[r2SCAN meta-GGA] an N dangling bond (backed by three Ga) near the interface of Al2O3 on GaN(0001), 1.2 Å into the GaN from interface 2, the N face, (000-1), of GaN against Al2O3 (remark: one site in one model; the same calculation in HSE06 failed its lab check on Si and SiC): thermodynamic charge-state transition energy (0/-1) from the valence band top of GaN = 0.75 eV
[r²SCAN with HSE06 band edges + a polaron self-interaction correction] LiNbO3-type lithium metatantalate, Al_i defect (remark: a lower state may be missing; the host's gap is unsure; the guest may have taken a host atom's site): (3+/2+) defect level above the top of the valence band = 4.89 eV, (3+/2+) defect level below the bottom of the conduction band = 0.54 eV